Calculated properties

| Formula | Space group | System | Functional | Remark | Result |
|---|---|---|---|---|---|
| AlN(0001) with 0.75 F per top-layer Al atom | - | surface Al atom (bonded to 3 N and 2 F; 1.7 Å below the surface's top heavy atom; one of 3 alike) | PBEsol ΔSCF on r²SCAN+rVV10 geometries | its lab check passed, but had no case like this; the slab has an unscreened polarization field; its calibration, in a metal, may not carry over | Al 2p3/2 CEBE (vs. vacuum, calibrated to one measured line) 81.08 eV |
| Σ37 (43-70)[0001] symmetric tilt grain boundary in hcp Ru | - | - | LAK + Landauer transport | the same calculation in r2SCAN missed its lab check; may depend on the cell's size; the boundary changed form in its last relaxation | RA product 0.302 fΩ m²; mean electron reflection probability 30.8 %; ballistic Landauer conductance per unit area 1.021 ×10¹⁵ S/m² |
| wurtzite AlN with Zn on 6.25% of the cation sites and compensating vacancies on 2.08% of the N sites | - | stress-free, one quasi-random Al45Zn3N47 cell | HSE | not checked against measurements | cell length a 3.124 Å; cell length c 4.991 Å |
| tetragonal polymorph of ZrO2 (P42/nmc) with 6.25% of its cation sites taken by Si and 6.25% by Ti | - | zero pressure, one Zr28Si2Ti2O64 SQS | GGA-PBEsol | the same calculation in r2SCAN+rVV10 missed its lab check; the tetragonal cell is distorted, and is tetragonal only on average; the cell is held, and may deform if free | direction-averaged clamped-strain static permittivity 50.5; smallest principal static relative permittivity, strain-clamped 20.8; intermediate principal clamped static permittivity ε^S 52.5; highest principal component of the static clamped-strain permittivity 78.2 |
| Co(0001), with a full layer of H in fcc hollows | - | band of the in-plane vibration of H bonded to three Co (the 3rd highest in wavenumber of 4 such; one mode per cell), slab model with a cell area of 0.8 nm² | rev-vdW-DF2 | not checked against measurements | IR intensity per cell with the field normal to the surface 0.0 km/mol |
| zinc-blende CdS | No. 216 | sodium at an interstitial site (Na_i) | DD-RSH-CAM | - | Na–S nearest-neighbour bond length for charge +1 2.55 Å |
| perovskite CaTiO3 supercell of 8 formula units with 1 Ti replaced by Y and another 1 by Nb | - | minimum-energy configuration among those examined, symmetry P1, at zero applied stress | r²SCAN+rVV10 | not checked against measurements | effective coordination number (ECoN) of Ti 5.6; maximum displacement d_max of Ti from its ideal site 0.13 Å; average Nb bond length 1.976 Å; minimum first-shell bond length R_min of Nb 1.929 Å; effective coordination number (ECoN) of Nb 5.8; maximum displacement d_max of Nb from its ideal site 0.07 Å |
| loss of OH from SnCl(OH)2 to give SnCl(OH) in the gas phase | - | - | r²SCAN-D4//ωB97X-D3(BJ) | not checked against measurements | bond dissociation energy at 0 K 1.88 eV |